First-principles data

alpha-Al2O3 (R-3c), interstitial Ni, charge +2, spin 1, about S6 symmetry, nucleus: Al with 6 O at 1.83 to 2.03 Å, 3.69 Å from the atom with the most spin, mean of 6 alike
functional: HSE06
²⁷Al quadrupolar coupling constant: 2.76 MHz
η_EFG: 0.76
local spin population from Voronoi analysis: 0.002 electrons
net p-electron spin within the atom's projector augmented-wave sphere: 0.001 electrons

wurtzite AlN (P63mc), Sr on Al's site, charge +2, spin 3/2, about Cs symmetry, nucleus: Al with 4 N at 1.85 to 1.94 Å, 1.94 Å from the atom with the most spin, mean of 2 alike
functional: DD-PBE0 on HSE06 geometries
remark: the ground state is unsure
²⁷Al quadrupolar coupling constant: 9.74 MHz
local spin population from Voronoi analysis: -0.001 electrons